Computed values

DFT (PBEsol) run on Ti₅Nb₂C₆N (space group P1), neutral Ti monovacancy (site 5 of 5), 28-atom cell finished: density of states within about 0.4 eV of the Fermi energy = 0.258 states/eV per atom